Computed values

We ran DFT-r2SCAN on Sr$_{2}$InSn [P4/mmm] and found that its L* value is 80, its colour parameter a* is 6, its color parameter b* is 9 and its chroma C* is 11.